Computed values

HSE gives Ba2CeO4 [I4/mmm] a calculated band gap of 4.4 eV.
HSE predicts that O3SiYb [C2/c] has a calculated band gap of 1.6 eV.
HSE gives Mg9P20PdSi10 [P1] a calculated band gap of 1.2 eV.
r²SCAN gives AcAlO6SrTi [F-43m] a calculated band gap of 3.3 eV.
DD-r2SCANH with spin-orbit coupling predicts that AsCuLi2S4 [I-4] has a calculated band gap of 2.6 eV.
GGA-PBEsol predicts that CoSiSr [P4/nmm] has a calculated band gap of 0.0 eV.
GGA-PBEsol gives Hf2N4ScSr [R-3m] a calculated band gap of 0.0 eV.
HSE gives Ca5P3 [P63/mcm] a calculated band gap of 0.0 eV.
HSE predicts that BaO4RbSb [P212121] has a calculated band gap of 4.6 eV.
r²SCAN predicts that Ti5Hg4 [P4/nmm] has a calculated band gap of 0.0 eV.
HSE06+D3 gives InSb3Te6 [P21/m] a calculated band gap of 0.3 eV.
r2SCAN+rVV10 predicts that zinc-blende silver(I) iodide has a calculated band gap of 1.8 eV. Experiment gives it a band gap of 2.8 eV (zincblende).
HSE gives BiCu2SbS4 [Pmn21] a calculated band gap of 1.5 eV.
r²SCAN predicts that LiMgB15C3N12 [R-3] has a calculated band gap of 1.1 eV.
HSE predicts that F3O3ReZn [Pmn21] has a calculated band gap of 4.8 eV.
HSE predicts that AuCs2N3 [P4/mbm] has a calculated band gap of 3.3 eV.